1. a Ge dangling bond (backed by two Si and one Ge) near the interface of SiO2 on relaxed Si0.5Ge0.5(001), 0.5 Å into the Si0.5Ge0.5 from interface 2: DFT (r2SCAN) (remark: one site in one model; shallow levels aren't counted) stable charge across the gap of Si0.5Ge0.5 -1 e
2. trivalent Si (bonded to one Ge, one O and one Si) with added H near the interface of the HfO$_2$/SiO$_2$ gate dielectric with strained Si$_{0.5}$Ge$_{0.5}$(001) lattice-matched to Si, 0.4 Å into the Si$_{0.5}$Ge$_{0.5}$ from interface 4, lower (001) face of Si$_{0.5}$Ge$_{0.5}$ against SiO$_2$: DFT (r2SCAN) (remark: one site in one model; shallow levels aren't counted; a lower structure may be missing) stable charge across the gap of Si0.5Ge0.5 0.00 e